DFT results

Al on Si's site near the interface of SiO2 on the polar faces of Al0.25Ga0.75N, 1.7 Å into the amorphous SiO2 from interface 1, the metal face, (0001), of Al0.25Ga0.75N against SiO2, at a site bonded to 4 O / HSE06 hybrid DFT (remark: one site in one model; shallow levels aren't counted) / stable charge with the Fermi level at the VBM of Al0.25Ga0.75N: 1 e / stable charge with the Fermi level at the CBM of Al0.25Ga0.75N: -1 e
an N dangling bond (backed by two Ga and one Al) with added F near the interface of Si3N4 on the polar faces of Al0.25Ga0.75N, 1.0 Å into the Al0.25Ga0.75N from interface 2, the N face, (000-1), of Al0.25Ga0.75N against Si3N4 / HISS (remark: one site in one model; shallow levels aren't counted; a lower structure may be missing; the passivant doesn't stay bonded at the defect; the defect moves or rebonds away from this site; a nearby site is lower; a lower state of another sort isn't counted; its depth differs with its charge) / stable charge with the Fermi level at the VBM of Al0.25Ga0.75N: 0.00 e / stable charge with the Fermi level at the CBM of Al0.25Ga0.75N: -2 e